Within HSE06 hybrid DFT, Cl2Co2O4Sr3 (space group I4/mmm) is found to have a net magnetic moment μ of 0.49 μB/atom.
Co5NiV2 (space group I4/mmm) was studied in DFT (PBEsol), where its net magnetic moment μ equals 0.12 μB/atom.
Within mBEEF, Co2Fe3Ge3Ni (space group Amm2) is found to have a net magnetic moment μ of 1.02 μB/atom.
The (001) facet of potassium manganese trichloride (KMnCl3) (space group P21/m) (8.0-Å-thick slab) was studied in DFT (PBEsol) (remark: not the ground state), where its net magnetic moment μ equals 1.00 μB/atom.
BaIrRhCu (space group R3m) was studied in BEEF-vdW, where its net magnetic moment μ equals 0.18 μB/atom.
Within HSE06 hybrid DFT, the (110) surface of Sc4CoNi3 (space group P4/mmm) (8.8 Å film) is found to have a net magnetic moment μ of 0.12 μB/atom.
Within HSE06 hybrid DFT, Pt2Co5Al7 (space group P2/m) is found to have a net magnetic moment μ of 0.31 μB/atom.
Fe3Ta (space group Pm-3m) was studied in r2SCAN meta-GGA, where its net magnetic moment μ equals 1.21 μB/atom.
ThCr2Si2-type Co2RbSe2(101) surface (11.0-Å-thick slab) was studied in r2SCAN+rVV10, where its net magnetic moment μ equals 0.97 μB/atom.
Within DFT (PBEsol), a (001) slab of CoCr2Te4 (~12 Å thick, indexed on the ordered crystal's axes) is found to have a net magnetic moment μ of 1.01 μB/atom.
Within PBEsol+SOC, AlFe3Y2(10-10) surface (space group P63/mmc) (4.5-Å-thick slab) is found to have a net magnetic moment μ of 0.97 μB/atom.
A (10-10) film of Cu5Al (about 8 Å thick ({11-20} on the underlying hexagonal axes), with Co for the outermost Cu) was studied in HSE06 hybrid DFT, where its net magnetic moment μ equals 0.63 μB/atom.